First-principles data

| Compound | Symmetry | System | Functional | Remark | Result | experimental value |
|---|---|---|---|---|---|---|
| C14 TiZn₂ | - | - | r²SCAN | - | G 79 GPa; Young's modulus of elasticity 194 GPa | - |
| GeSiTe₃ | P3̄1m | - | Boltzmann equation in r2SCAN+rVV10 | without scattering by electrons; metallic, and in good metals electrons carry most of the heat; the lattice part leaves out scattering by electrons, so may be too high | lattice thermal conductivity anisotropy κ_max/κ_min at 300 K (dispersion-corrected r2SCAN) 2.86; smallest principal value of the lattice thermal conductivity tensor at 300 K from the Boltzmann transport equation with r²SCAN 1.03 W m⁻¹ K⁻¹ | - |
| Sc7Al3 | Immm | - | r2SCAN, for the best-conducting or the mean polarisation | above a zero of ε1 at 0.67 eV that is too damped to count | lowest plasmon energy (best-conducting or mean polarization) 13.69 eV | - |
| SnV6O12 | P-1 | - | r2SCAN+U | - | volume 10 Å³ per atom | - |
| NaSb | P2₁/c | - | HSE06 | - | formation enthalpy -0.4 eV atom⁻¹ | formation enthalpy -15.8 kcal/mol (monoclinic, 298 K) |
| Sr₂ScTaO₆ | P2₁/c | - | r²SCAN | - | bulk modulus 165 GPa | - |
| Mg₂NbN₃ | P2₁/c | - | r²SCAN | - | density 4.83 g cm⁻³; cohesion energy 5.27 eV atom⁻¹ | - |
| (102)-oriented FePt₂ surface | I4/mmm | - | r²SCAN | - | surface formation energy 2.0 J m-2 | - |
| NaTlS3 | Cmc21 | (100) surface | r2SCAN+rVV10 | - | surface formation energy 0.2 J m-2 | - |
| AuGeAs | C2 | - | Boltzmann equation in r2SCAN+rVV10 | - | Wigner coherence term as a fraction of the total lattice thermal conductivity at 300 K (r2SCAN, Boltzmann transport) 0.19 %; ratio of κL in the most conductive direction to that in the least conductive at 300 K (Boltzmann transport, r²SCAN) 2.15; smallest principal value of the lattice thermal conductivity tensor at 300 K from the Boltzmann transport equation with r²SCAN 11.77 W m⁻¹ K⁻¹; ⟨Γ/ω⟩ (phonon BTE, r2SCAN, 300 K) 0.46 %; average lattice thermal conductivity at 300 K from the Boltzmann transport equation with r2SCAN 20.53 W m⁻¹ K⁻¹; direction-averaged lattice thermal conductivity κL for 20 nm grains at 300 K from dispersion-corrected r2SCAN 3.546 W m⁻¹ K⁻¹ | - |
| As₈S₃ | R3̄m | - | Meep, on r2SCAN+D4 | - | wire-grid extinction ratio (ER) at λ = 193 nm 12.4 dB; transmission of the wire grid at 193 nm 29 % | - |
| Sc2SiTe4 | C2/m | - | r2SCAN+rVV10 | - | bulk modulus 43 GPa | - |
| V₂Si₄O₁₁ | P1̄ | - | Boltzmann equation in r2SCAN+U | without scattering by spins | κL,max/κL,min at 300 K from the r²SCAN+U phonon BTE 1.55; lowest directional κL at 300 K (r2SCAN+U, phonon BTE) 2.32 W m⁻¹ K⁻¹; orientation-averaged phonon thermal conductivity at T = 300 K from r²SCAN+U Boltzmann transport calculations 3.02 W m⁻¹ K⁻¹; orientationally averaged lattice contribution to the thermal conductivity for a crystallite size of 20 nm at 300 K (DFT+U, r2SCAN functional) 1.71 W m⁻¹ K⁻¹ | - |
| Tl₂Mn₃F₈ | R3̄m | wavelength: 193 | HSE06 with independent particles, at long wavelengths | - | n(0) (HSE06, IPA) 1.60; long-wavelength birefringence in the independent-particle approximation with HSE06 bands 0.020 | - |
| ZnSc₄N₃ | P6₃/mmc | - | r²SCAN | - | net spin moment 0.0 μB per atom | - |
| MgIn₂S₄ | P4₁22 | - | r2SCAN+rVV10 | - | density 4.12 g cm⁻³; ΔE vs. competing phases -6 meV atom⁻¹; cohesion energy 3.83 eV atom⁻¹ | MgIn2S4 (spinel, Fd-3m): density 4.132 g/cm³ (X-ray density) |
| Y₄NCl₅ | C2/m | - | vdW-DF3-opt2 | - | density 4.15 g cm⁻³; ΔE vs. competing phases 27 meV atom⁻¹; electronic DOS g(EF) 0.06 per eV per atom | - |
| MgInBr₃ | Pnma | - | HSE06 | - | calculated energy gap 2.5 eV | - |
| Nd₂Co₂In | Cmmm | - | r²SCAN | 4f moments left out | net spin moment 0.0 μB per atom | - |
| stannite Ag₂CdGeSe₄ | - | - | r2SCAN+rVV10 | - | formation enthalpy -0.3 eV atom⁻¹ | - |
| Mg₄Ta₆O₁₉ | I23 | - | HSE06 | - | calculated minimum direct band gap 4.53 eV | - |
| ordered Ga₀.₅Al₀.₅P | P4̄m2 | - | r²SCAN | - | conduction-band effective mass 0.53 m₀ | - |
| (301)-oriented Zr₄Al₅ surface | I4/mmm | - | r²SCAN | - | surface formation energy 1.7 J m-2 | - |
| HgBiSb | Cm | - | r2SCAN+rVV10 | - | volume 30 Å³ per atom | - |
| LaVN3 | P21/c | temperature: 900, bands: hse06, carriers: electrons, doping: 19 | strained cells' levels (r2SCAN, without spin-orbit coupling) | - | conduction-band deformation potential 2.1 eV | - |
| Ge₂Te₃ | C2/m | - | r²SCAN | - | density 4.51 g cm⁻³; ΔE vs. competing phases 21 meV atom⁻¹; cohesion energy 2.95 eV atom⁻¹ | - |
| Mg₃PtAl₃Ge₂ | P6̄2m | - | PBEsol | - | net spin moment 0.0 μB per atom | - |
| Sr₂Ga | C2/m | - | optB86b-vdW | - | min. optical phonon freq. (Γ point) 57 cm⁻¹; frequency of the highest optical mode at q = 0 neglecting LO–TO splitting 159 cm⁻¹ | - |
| Zr₃Te₂ | I4/mmm | - | r2SCAN+D4 | - | density 6.75 g cm⁻³; ΔE vs. competing phases 37 meV atom⁻¹; electronic DOS g(EF) 0.37 per eV per atom | - |
| AlCrW2O8 | P2/c | - | r2SCAN+U | - | highest magnetic moment on any atom 2.44 Bohr magnetons; net magnetization 0.00 T; energy of the lowest non-ferromagnetic order relative to the ferromagnetic state -21 meV per magnetic atom | - |
| HgGa₄As₄Se | R3m | temperature: 300 | Boltzmann equation in the hybrid HSE06 | - | mean phonon thermal conductivity at 300 K from Boltzmann transport with the HSE06 hybrid functional 5.74 W m⁻¹ K⁻¹; smallest eigenvalue of κ_lat (HSE06, phonon BTE, T = 300 K) 2.31 W m⁻¹ K⁻¹; κL,max/κL,min at 300 K (HSE06, BTE) 3.23; avg. phonon linewidth/frequency (300 K, BTE, HSE06) 1.54 %; proportion of lattice thermal conductivity due to interband phonon tunnelling at 300 K (Boltzmann transport, HSE06) 1.94 % | - |
| Bi₂Se | P3̄m1 | - | r2SCAN+D4 | - | volume 32 Å³ per atom | - |